In$_{4}$GaAlAs$_{6}$ (P3m1, trigonal) was studied in GGA-PBEsol, where its Voigt–Reuss–Hill shear modulus equals 28.86 GPa, its modulus of elasticity (Hill average) equals 74.47 GPa, its elastic modulus C$_{11}$ equals 99.56 GPa, its elastic modulus C$_{12}$ equals 42.94 GPa, its elastic modulus C$_{13}$ equals 31.64 GPa and its elastic modulus C$_{33}$ equals 121.3 GPa.

Within PET-OMat-S (machine-learned potential), ordered MgIn$_{0.5}$Al$_{1.5}$O$_{4}$ (R$\bar{3}$m, rhombohedral) is found to have a Voigt–Reuss–Hill shear modulus of 66.75 GPa, a modulus of elasticity (Hill average) of 176.0 GPa, an elastic modulus C$_{11}$ of 276.7 GPa, an elastic modulus C$_{12}$ of 114.3 GPa, an elastic modulus C$_{13}$ of 82.23 GPa and an elastic modulus C$_{33}$ of 346.1 GPa.